Compound	Symmetry	System	Method	Remark	Result
CO adsorbed on Si(100)-(2×1), with one Br on each dimer atom	-	coverage 0.85 per nm², intact	r²SCAN+rVV10	-	E$_{def}$,surf 0.00 eV; adsorbate deformation energy 0.00 eV; ΔE$_{int}$ of the deformed adsorbate and slab -0.12 eV; ΔE$_{c}$,nl on adsorption (nonlocal dispersion term) -0.07 eV; ΔZPE_ads 0.01 eV; highest harmonic wavenumber of the adsorbate 2187 1/cm
threefold-coordinated N with a dangling bond (bonded to three Ga) near the HfO₂/GaN(0001) interface	-	1.2 Å into the GaN from interface 2, the N face, (000-1), of GaN against HfO2, total charge 0, reaction: N• + H2 → N-H + H	LC-ωPBE	one path at one site in one model; the released atom ends up bonded, not free; the products have a lower arrangement; not checked against measurements	backward barrier 2.61 eV; E$_{FS}$ − E$_{IS}$ -2.27 eV
bare Rh(111) surface	-	C atom (bonded to 2 C, and to 2 Rh of the surface) of intact adsorbed dicobalt hexacarbonyl tert-butylacetylene, θ = 1.01 nm⁻²	RPBE ΔSCF on r²SCAN+rVV10 geometries	not checked against measurements; partly dissociated, with a bond stretched by over 18%; at best metastable, as a reacted form is lower	core-level C 1s binding-energy shift (relative to C bonded to 2 C and 2 Co in gaseous CCTBA, after adding the adsorbate-free surface's work function) -1.57 eV
monolayer ZrSSe on monolayer HfSe$_{2}$, Se-Zr-S from the bottom, in AbC CbA stacking	-	stacking listed bottom to top, anions in uppercase, layers strained to a common in-plane lattice constant	HSE06-D3(BJ) on r²SCAN+rVV10 geometries	not checked against measurements	ΔV (top vacuum − bottom vacuum) 48.1 mV
HfO$_{2}$	Pca2$_{1}$, No. 29	F substituting for O complexed with interstitial H (F$_{\mathrm{O}}$–H$_{\mathrm{i}}$), charge -2, at a 3-fold site of O, C1 symmetry, local vibrational mode: the 2nd highest of 3	r2SCAN meta-GGA	-	harm. freq. 1323 1/cm; harmonic frequency calculated in the 96-atom host supercell with one k-point 1330 1/cm; harmonic wavenumber with deuterium substituted for the hydrogen atom of the defect 954 1/cm
amorphous InGaZnO4 (cooled at 3 K/ps)	-	Ga atom (bonded to 4 O; 3.78 Å from the defect) at an O vacancy holding one H (charge -1; as H on metal; the missing O was bonded to 1 In, 1 Ga and 1 Zn; nearest metals Ga at 1.6 Å, In at 1.9 Å, Zn at 1.9 Å, Ga at 3.2 Å and In at 3.5 Å)	r2SCAN meta-GGA	such values missed their lab check; a learned potential made the glass; metals trap two of the electrons, and in HSE06 such forms are almost never as stable as charge +1; includes a lasting rearrangement of the glass	⁷¹Ga quadrupole coupling constant (C_Q) 24.5 MHz; asymmetry parameter of the nuclear quadrupole interaction 0.44
Zn cluster with 6 atoms on Mo(110)	-	lowest-energy 2D structure, lying flat	r²SCAN+rVV10	-	shortest intracluster Zn–Zn distance 2.62 Å; shortest distance to a surface Mo atom 2.55 Å; net Bader charge of the cluster -0.70 e; cluster net spin magnetic moment from Hirshfeld analysis 0.0 Bohr magnetons; metal–support adhesion energy of the whole cluster, with the free cluster held in its adsorbed shape (positive if bound) 11.66 eV
monolayer of MoS2, with one top S in 16 missing	-	recoil ejection of Mo from the surface, kick along the outward normal to the Mo atom, which has 6 Mo-S bonds to the surface and lies 1.55 Å below the highest atom, 1.40 nm² cell at 0 K	r²SCAN+rVV10 on r²SCAN geometries	not checked against measurements	ΔE for removal of neutral Mo to infinity (all atoms frozen) 13.94 eV
Al_2 cluster on monolayer MoSe$_{2}$	-	most favorable adsorption geometry found, cluster unreacted with the surface	r²SCAN+rVV10	this method missed its lab check	E$_{b}$/n relative to isolated adatoms (positive = attractive) 0.19 eV; energy cost of splitting off one atom as an isolated adatom 0.38 eV; excess energy per atom relative to the bulk metal 2.16 eV; cohesive energy per atom of the adsorbed cluster, including its bonding to the surface, vs. free atoms (positive = bound) 1.58 eV
amorphous oxide with a metal composition of In:Ga:Zn = 5:1:3	-	O atom (neighbours Zn at 2.02 Å (which has 4 O), In at 2.04 Å (4 O), Zn at 2.13 Å (4 O), In at 2.23 Å (6 O); 2.51 Å from the defect) at an O vacancy (charge +2; the missing O was bonded to 2 In and 2 Zn; nearest metals In at 2.1 Å, Zn at 2.2 Å, In at 2.6 Å, Zn at 2.8 Å and In at 3.4 Å)	LAK with a full core hole on r²SCAN geometries	such values missed their lab check; a learned potential made the glass	oxygen K-edge absorption threshold shift ΔE relative to the same atom in the absence of the defect -1.02 eV; ΔE$_{centroid}$ (O K-edge XAS, relative to the same atom without the defect) -0.34 eV
amorphous oxide with a metal composition of In:Ga:Zn = 2:1:2	-	In atom (bonded to 5 O; to 6 O without the defect; 2.66 Å from the defect) at an O vacancy (charge 0; the missing O was bonded to 2 In, 1 Ga and 1 Zn; nearest metals Zn at 1.5 Å, Ga at 1.6 Å, In at 2.7 Å, In at 2.7 Å and Zn at 3.2 Å)	LAK on r²SCAN geometries	such values missed their lab check, which had only other elements; a learned potential made the glass	quadrupole coupling constant C_Q of ¹¹⁵In -328 MHz
gaseous Hf(MeCp)2(OMe)	-	name: methoxobis(methylcyclopentadienyl)hafnium	G0W0@ωB97X-D3(BJ)//ωB97X-D3(BJ)	not checked against measurements	negative of the energy of occupied level 19 relative to vacuum, counted from the highest, degenerate levels grouped 17.9 eV; negative of the energy of occupied level 20 relative to vacuum, counted from the highest, degenerate levels grouped 21.2 eV; negative of the energy of occupied level 21 relative to vacuum, counted from the highest, degenerate levels grouped 21.3 eV; negative of the energy of occupied level 22 relative to vacuum, counted from the highest, degenerate levels grouped 22.2 eV; negative of the energy of occupied level 23 relative to vacuum, counted from the highest, degenerate levels grouped 23.7 eV; negative of the energy of occupied level 24 relative to vacuum, counted from the highest, degenerate levels grouped 26.7 eV
short-circuited Ru(0001)/wurtzite Al$_{0.67}$Sc$_{0.33}$N(0001)/Ru(0001) capacitor	-	8 cation planes thick, ordered alloy with zigzag chains of the rarer cation, hcp Ru strained to fit the film, abrupt single-domain model, polarized from bottom to top, with one N moved from the film's outermost layer into the electrode at the bottom interface, one per 83 Å², neutral cell, planes counted from the interface that the polarization points away from	r²SCAN+rVV10	not checked against measurements	average Bader charge of the cations in cation plane 1 2.16 e; average Bader charge of the cations in cation plane 2 2.23 e; average Bader charge of the cations in cation plane 3 2.23 e; average Bader charge of the cations in cation plane 4 2.23 e; average Bader charge of the cations in cation plane 5 2.23 e; average Bader charge of the cations in cation plane 6 2.23 e
H$_{3}$O⁺-promoted hydrolysis of the Si–N bond of the Si3N4 model cluster Si(NHSiH$_{3}$)(NH$_{2}$)$_{2}$-NH$_{2}$ in water	-	with 3 extra explicit water molecules and 1 M etchant, via an associative route	r²SCAN-D4/SMD//B3LYP-D4	this method missed its lab check	ΔG$_{TS1}$ relative to the sum of the isolated reactants (Si–O bond making, T = 25 °C) -8.2 kJ mol⁻¹; relative Gibbs energy of intermediate 1 (adduct, 25 °C, separated reactants = 0) -24.5 kJ mol⁻¹; ΔG of the second intermediate vs. separated reactants (adduct, 25 °C) -15.9 kJ mol⁻¹; ΔG(separated reactants → adduct IM3) at 25 °C -12.7 kJ mol⁻¹; free energy of the adduct INT4 relative to the isolated reactants at 25 °C -80.3 kJ mol⁻¹
Ga_1 on Pt(111)	-	-	GGA-PBEsol	the same calculation in r2SCAN+rVV10 missed its lab check on metal adatoms	adsorption energy relative to the free atom (negative = bound) -4.410 eV
reaction TiCpCl3* + SiCl3* → TiCpCl2* + SiCl4* on Si-terminated C49-TiSi2(021) (axes a < c < b)	-	-	harmonic transition-state theory on r²SCAN+rVV10//rev-vdW-DF2	the same calculation in rev-vdW-DF2 missed its lab check on barriers; the surface itself rearranges; a lower path, on which other bonds change too, may exist	log10 of the reverse reaction rate per site in s⁻¹ at unit coverages and 300 °C -8.4
amorphous As2Se3	-	one H2 molecule, at one cell's lowest site, centred 3 Å from the nearest atom of the undisturbed glass, closest contact H to Se 3.00 Å, at rest	r²SCAN+rVV10	a learned potential made the glass	highest harmonic frequency of the guest (host atoms fixed) 4310 1/cm; 2nd highest harmonic normal-mode frequency of the gas species with the glass network fixed 350 1/cm; harmonic wavenumber ν̃ of the 3rd highest guest mode in a rigid glass matrix 310 1/cm; 4th largest harmonic wavenumber of the guest species with the host immobilized 220 1/cm; 5th largest harmonic wavenumber of the guest species with the host immobilized 170 1/cm; 6th largest harmonic wavenumber of the guest species with the host immobilized 130 1/cm
single Mn adatom at a close-packed step of Ta(110)	-	-	GGA-PBEsol	the same calculation in r2SCAN+rVV10 missed its lab check on barriers; functionals disagree on its spin	terrace hopping barrier, upper terrace 0.361 eV; edge-diffusion activation barrier at the lower step edge (hop mechanism) 0.441 eV; hopping barrier for interlayer transport down the step, measured from the upper-edge site 1.040 eV; Schwoebel barrier for hopping over the step edge (descent saddle less terrace saddle) 0.716 eV; downhill exchange barrier at the step, from the upper edge 0.441 eV; Schwoebel barrier for exchange at the step edge (descent saddle less terrace saddle) 0.116 eV
HfZrO4	Pc	Pt on Hf's site, polar orthorhombic phase, Hf and Zr in alternate (001) planes, charge +1, spin 1/2, about C1 symmetry, nucleus: O with 2 Zr at 2.05 to 2.15 Å and 1 Hf at 2.14 Å, 2.9 Å from the atom with the most spin	r²SCAN on HSE06 geometries	in a test radical the isotropic part was over 25% off the all-electron value	¹⁷O A$_{iso}$ -3.15 MHz; anisotropic ¹⁷O hyperfine coupling constant b (A∥ = a + 2b) -2.35 MHz
Sn(CH$_{3}$)$_{4}$ + HCOOH → Sn(HCOO)(CH$_{3}$)$_{3}$ + CH$_{4}$ (gas-phase protonolysis)	-	-	ωB97M-V//ωB97X-D3(BJ)	-	Eckart κ(T) for the highest transition state at T = 100 °C 2.8; Eckart κ(T) for the highest transition state at T = 200 °C 1.8; Eckart κ(T) for the highest transition state at T = 300 °C 1.5; Eckart κ(T) for the highest transition state at T = 400 °C 1.3
polar orthorhombic ZrO$_{2}$ (space group 29) with a cation-site Ti fraction of 12.5%	-	film orientation (001), biaxial strain 0%, one Zr$_{28}$Ti$_{4}$O$_{64}$ SQS, switching path: uniform, polar ↔ spacer layer swap	r2SCAN meta-GGA	not checked against measurements	ferroelectric switching energy barrier 22.5 meV per formula unit; E$_{reversed}$ − E$_{initial}$ (dopants fixed in place) -2.4 meV per formula unit; spontaneous polarisation along c, taken as half the switched charge 42.7 μC cm⁻²
amorphous oxide with a metal composition of In:Ga:Zn = 2:3:1	-	O atom (of a hydroxyl; neighbours Ga at 1.86 Å (which has 4 O), In at 2.11 Å (6 O); H at 1.023 Å; 1.02 Å from the defect) at interstitial H (charge +1; as a hydroxyl; nearest metals Ga at 2.3 Å, In at 2.6 Å, In at 2.7 Å, In at 2.9 Å and In at 2.9 Å)	HSE06 ΔSCF on r²SCAN geometries	a learned potential made the glass; without the cell's charged background, about 0.2 eV higher per unit of positive charge	O 1s XPS binding energy shift vs. the mean over O atoms in the defect-free film 0.89 eV
amorphous gallium zinc oxide with an atomic Ga:Zn ratio of 1:2	-	Ga atom (neighbours O at 1.86, 1.89, 2.07 and 2.10 Å; H at 1.67 Å; nearest metal Zn at 2.83 Å; 1.67 Å from the defect) at an O vacancy holding one H (charge +1; as H on metal; the missing O was bonded to 1 Ga and 3 Zn; nearest metals Ga at 1.9 Å, Zn at 2.0 Å, Zn at 2.5 Å, Zn at 2.6 Å and Zn at 3.5 Å)	r2SCAN meta-GGA	not checked against measurements; a learned potential made the glass; without the cell's charged background, about 0.2 eV higher per unit of positive charge; with the core hole its sign may differ	initial-state Ga 1s core-level binding energy shift relative to the Ga average in the defect-free film 0.51 eV; initial-state Ga 1s core-level binding energy shift relative to the same atom in the defect-free structure 0.07 eV
B–O bond cleavage in B(OH)$_{2}$-OSi(OH)$_{3}$ (a borosilicate glass cluster model) by OH⁻ in aqueous solution	-	1 extra explicit H2O, 1 M etchant, associative mechanism	PBE0-D3(BJ)/SMD//B3LYP-D4	this method missed its lab check; with so few waters the separated reactants lie too high, so the etchant seems too reactive	ΔG of the reactant complex vs. separated reactants (25 °C) -47.9 kJ mol⁻¹; G$_{rel}$ of the 1st TS (B–O formation with 2-fold H transfer, 25 °C, separated reactants as reference) -12.6 kJ mol⁻¹; ΔG(INT) vs. separated reactants (adduct, 25 °C) -51.4 kJ mol⁻¹; ΔG‡(TS2) with respect to the separated reactants for B–O bond scission at 25 °C 0.2 kJ mol⁻¹; G$_{rel}$ of the product complex (25 °C, reference: infinitely separated reactants) -48.9 kJ mol⁻¹
H_i in a-In-Ti-O (In:Ti = 5:1)	-	E$_{F}$ at the CBM, referenced to ½H$_{2}$	r2SCAN meta-GGA	a learned potential made the glass; not checked against measurements; single trapped electrons weren't searched, and may be lower in hybrids; some of its traps are shallow in r2SCAN, and may ionise in a larger cell	SD of E$_{form}$ over sites (charge state -1) 0.44 eV
h-BN	-	Al substituting for B complexed with Si substituting for B (AlB–SiB), at the measured lattice, charge 0, spin 1/2, about C1 symmetry, nucleus: N with 3 B at 1.44 to 1.45 Å, 3.12 Å from the atom with the most spin	DD-PBE0 on HSE06 geometries	-	isotropic ¹⁴N hfcc 11.6 MHz; ¹⁴N dipolar HFCC A$_{dip}$ (A∥ = A$_{iso}$ + 2A_dip) 2.44 MHz; e²Qq/h (¹⁴N) -0.12 MHz; Voronoi spin population of the atom 0.058 electrons
amorphous indium gallium oxide with an atomic In:Ga ratio of 1:5	-	Ga atom (bonded to 5 O; 3.71 Å from the defect) at interstitial H (charge -1; as a hydroxyl; nearest metals Ga at 2.3 Å, Ga at 2.8 Å, Ga at 2.8 Å, Ga at 2.8 Å and Ga at 3.2 Å)	r2SCAN meta-GGA	such values missed their lab check; a learned potential made the glass; the structure isn't a minimum in HSE06; metals trap two of the electrons, and in HSE06 such forms are almost never as stable as charge +1; the sign means little, as η is near 1	⁷¹Ga quadrupole coupling constant (C_Q) 10.5 MHz; asymmetry parameter of the nuclear quadrupole interaction 0.90
an antiparallel bilayer of GaSe-type AlSe on PtSe2 in AbC CbbC stacking	-	sites lettered from the bottom, anions in capitals, strained to a common lattice	HSE06-D3(BJ) on r²SCAN+rVV10 geometries	not checked against measurements	ΔV (top vacuum − bottom vacuum) 61.7 mV
ferroelectric Pca2_1 Hf$_{0.5}$Zr$_{0.5}$O$_{2}$(001) film sandwiched between W(110) electrodes under short-circuit conditions	-	8 cation planes thick, ordered alloy, bcc W strained to fit the film, abrupt single-domain model, polarization counted from cubic fluorite, with Nb in place of all the outermost cations and 1/2 O added for each outermost cation at its top interface	PBEsol on r²SCAN+rVV10 geometries	not checked against measurements; such voltages were far off in lab checks, mostly with the wrong sign	built-in bias from the top-minus-bottom electron barrier difference at zero electric displacement -0.07 V
hydroxylated hexagonal La2O3(0001), with 10.0 OH per nm²	-	surface O atom (bonded to 3 La, and to Al of the adsorbate; 0.3 Å below the adsorbate-free surface's top heavy atom) beside the adsorbed product of the step O-AlMeCl* + H2O → O-AlCl(OH)* + CH4 (earlier: AlMe2Cl monomer binds at O-H and loses Me as CH4), coverage 0.83 per nm²	HSE06 ΔSCF on r²SCAN+rVV10 geometries	its lab check passed, but had no case like this; one of several forms of this termination; the surface is metastable, as it has a lower form; the substrate's O line converged slowly; the product may have lower forms; a little less sure, as it converged slowly	O 1s core-level shift with respect to the substrate line 0.76 eV
Al$_{2}$O$_{3}$/GaN(0001)	-	O atom (bonded to 3 Al at 1.73 to 1.86 Å; 2.4 Å from the defect's centre; 3.4 Å into the amorphous Al2O3 from the interface at the N face (000-1) of GaN) at interstitial H (charge -1; 5.2 Å into the amorphous Al2O3 from the interface at the Ga face (0001) of GaN) in a stack	r²SCAN ΔSCF on HSE06 geometries	atoms' shifts narrowly missed their lab check; one small model of the interface; the glass has partly ordered; atoms move off their sites	O 1s CLS vs. the same atom with the defect absent -0.98 eV
the reactant complex of the gas-phase abstraction Cu(Me-amd) + CH3 → Cu(CH3NC(CH2)NCH3) + CH4	-	doublet; Me-amd: N,N'-dimethylacetamidinate	ωB97M-V//ωB97X-D3(BJ)	not checked against measurements	H − H(separated reactants) at 298 K -105.2 kJ mol⁻¹